compound & space group & case & theory & result \\
\hline
IrO2 & P42/mnm & neutral O vacancy & r2SCAN with the RPA's correction & O vacancy formation energy with RPA correction 3.56 eV \\
tetragonal TmFe2Si2 & I4/mmm & - & DFT-r2SCAN & atomic volume 15.2 Å3/atom \\
orthorhombic CaMg2AsP & Pnma & - & HSE06 with spin-orbit coupling where it matters, at 300 K & HSE06 hole DOS mass 1.82 m_e \\
orthorhombic HfCd & Cmcm & - & DFT-PBEsol & K0 99 GPa \\
rhombohedral MgAl28O42 & R3 & - & DFT-r2SCAN & magnetic moment 0.00 μB per atom \\
orthorhombic W17Mo3S38(010) slab & Imm2 & slab: large & the study of adsorption in HSE06+D4 (starting from r2SCAN+rVV10's structures) & energy of adsorption of CO from the D4-corrected HSE06 hybrid functional -1.46 eV \\
triclinic CH3NH3TlGe2Cl6 & P1 & carriers: holes & HSE06 with spin-orbit coupling where it matters, at 300 K & HSE06 hole DOS mass 0.97 m_e \\
trigonal LiPt5Cu3 & P-31m & - & DFT-r2SCAN & atomic volume 13.8 Å3/atom \\
tetragonal ZnGa2SnAs4 & I-4 & - & r2SCAN+rVV10 & atomic volume 23.7 Å3/atom \\
hexagonal W3MoSe8(0001) slab & P-6m2 & - & HSE06, as a correction to r2SCAN+rVV10 & HSE06 depth of the valence band maximum below the vacuum level 5.03 eV; EA (HSE06) 3.86 eV \\
trigonal In2ThN2 & P3m1 & - & DFT-HSE06 & calculated lowest direct bandgap 0.57 eV; calculated SOC-corrected band gap 0.36 eV \\
CoAlO3 & R32 & - & DFT-r2SCAN & density 5.25 g/cm3; energy relative to competing phases 30 meV/atom; cohesive energy 5.66 eV per atom \\